Simulation summary

compound; space group; functional; E_compound − E_competing phases [meV atom⁻¹]; cohesive energy [eV atom⁻¹]
ScPdZnF7; P-1; r2SCAN; 52; 4.43